DFT results

Measurements on unstrained CdSe (hexagonal, P63mc) find a band gap of 1.7 eV. We ran DFT (PBEsol) on wurtzite CdSe (P6_3mc) (under uniaxial strain of +1% in the [0001] direction) and found that its calculated Eg (direct) is 0.508 eV.
We ran DFT (PBE) on TlAl2 (P-3m1) and found that its E_f is 0.26 eV per atom.
When ordered AlTe0.25Se0.5S0.25 (P3m1) is calculated with PET-MAD-S 1.6+D3(BJ) (machine-learned potential), the B0 is 30 GPa.
We ran GFN1-xTB (tight binding) on GeSi5N8 (Pm) (-2.25% biaxial strain in the (100) plane, other dimensions held) (remark: doubtful) and found that its electron effective mass m* is 0.85 m₀.